First-principles data

Sc₂Rh₆B in Fm3̄m, (111) face, 4.6 Å film
functional: HSEsol
computed VBM–CBM gap: 0.0 eV

NbAs2 in C2/m, Li substituting for As (8-fold site), 1 in 24
functional: TM
remark: doubtful: it includes the strain energy of another functional's geometry
substitution energy E_sub: 2.5 eV

MnCoGe in P6₃/mmc
functional: PBEsol
atomic volume: 12 A^3/atom

TaN in P6̄2m, Cr replacing Ta (Cr(Ta)) (6-fold site), 5.56% Cr
functional: HSE06
remark: doubtful: the cells may differ in a second way, such as a distortion that only some of them made, so their differences needn't come from the stated change
M_tot per cell: 2.261 μB
maximum site-projected spin moment: 2.480 μB